Relaxed structures from a DFT study of the reaction Si2Cl6* → 2 SiCl3* on Si-terminated C54-TiSi2(111) precovered with 8.8 CH3 per nm²

They can include metastable forms and reference structures, such as a clean host or a free molecule. Learned potentials proposed many of the starting structures, and made any amorphous part.

A slab (C12H36Si48Ti24), relaxed in rev-vdW-DF2 with the first 30 atoms held:
120
Lattice="11.8869 0 0 -3.2621 11.4608 0 0 0 25" pbc="T T F"
Si 0.07 2.651 6
Si 6.014 2.651 6
Si 2.945 6.471 6
Si 8.889 6.471 6
Si -0.123 10.292 6
Si 5.82 10.292 6
Si 3.042 1.896 6.934
Si 8.986 1.896 6.934
Si -0.026 5.716 6.934
Si 5.917 5.716 6.934
Si 2.849 9.536 6.934
Si 8.792 9.536 6.934
Ti 5.072 0.384 7.256
Ti 11.016 0.384 7.256
Ti 2.004 4.204 7.256
Ti 7.947 4.204 7.256
Ti -1.065 8.024 7.256
Ti 4.879 8.024 7.256
Ti -0.968 3.448 8.19
Ti 4.975 3.448 8.19
Ti 1.907 7.269 8.19
Ti 7.85 7.269 8.19
Ti -1.162 11.089 8.19
Ti 4.782 11.089 8.19
Si 1.062 1.936 8.512
Si 7.005 1.936 8.512
Si 3.937 5.757 8.512
Si 9.88 5.757 8.512
Si 0.868 9.577 8.512
Si 6.812 9.577 8.512
Si 4.019 1.165 9.443
Si 9.941 1.206 9.439
Si 0.912 4.996 9.407
Si -2.133 8.834 9.424
Si 3.863 8.855 9.433
Si 6.884 5.03 9.456
Si -0.202 7.263 9.624
Si 2.878 3.415 9.681
Si 8.816 3.438 9.718
Si 5.824 7.264 9.723
Si 2.727 11.059 9.685
Si 8.672 11.1 9.71
Si 2.925 6.566 10.513
Si -0.02 2.63 10.568
Si -0.256 10.317 10.697
Si 5.905 2.626 10.774
Si 8.782 6.469 10.783
Si 5.769 10.345 10.774
Ti 1.997 1.144 10.986
Ti 7.926 1.136 10.969
Ti -1.077 4.91 11.015
Ti 4.795 4.886 10.97
Ti 1.794 8.81 11.012
Ti 7.81 8.853 11.027
Ti 4.894 0.26 11.874
Ti 10.922 0.472 11.875
Ti 1.905 4.158 11.916
Ti 7.676 4.306 11.871
Si 0.876 6.434 11.864
Ti -1.051 8.025 11.886
Ti 4.846 8 11.938
Si 3.846 2.591 12.22
Si -2.236 10.274 12.166
Si 3.691 10.251 12.177
Si 9.578 2.742 12.335
Si 7.159 7.038 12.603
Si 3.215 6.281 12.823
H 7.691 1.093 13.107
Si -0.146 3.276 13.094
C 6.833 0.4 13.323
H 5.952 1.116 13.349
Si 5.589 5.555 13.278
H 9.354 0.144 13.399
H 1.806 0.934 13.384
Si 0.688 9.365 13.361
C 0.974 0.209 13.507
H -0.645 6.859 13.546
H 0.077 0.87 13.645
H 3.891 0.601 13.695
Si 8.915 8.167 13.668
H 7.312 3.321 13.818
H 9.867 5.803 13.837
C 8.427 3.326 13.928
H 7.472 10.558 13.899
C 3.293 3.083 14.03
C -1.665 6.821 14.035
Si 5.379 9.269 13.971
H 2.529 3.904 14.078
C 6.442 10.849 14.14
C 0.681 11.085 14.239
H 6.972 0.128 14.383
H 8.707 4.248 14.461
H -2.166 11.194 14.491
H 2.861 2.236 14.583
H 8.627 2.484 14.607
H 4.151 3.476 14.593
H 1.399 7.362 14.797
C 1.304 8.449 14.936
H -0.215 11.131 14.873
H 1.551 11.117 14.913
C -0.312 3.318 15.029
H -1.413 6.933 15.101
H 6.432 11.335 15.131
C 5.605 5.402 15.193
H -0.92 4.184 15.337
H 2.277 8.838 15.267
H 11.103 2.406 15.428
C 8.82 8.929 15.425
H 0.683 3.425 15.488
H 5.994 4.422 15.512
H 4.598 5.53 15.615
H 6.257 6.182 15.613
H 8.161 9.786 15.588
H -2.044 9.211 15.726
H 0.582 8.636 15.752
C 4.866 8.963 15.779
H 4.242 8.069 15.899
H 8.494 8.118 16.098
H 4.331 9.831 16.202
H 5.782 8.832 16.38
